| Formula | Space group | Theory | Bulk modulus [GPa] |
|---|---|---|---|
| Al2GaCuPN5 | P1 | r²SCAN | 208 |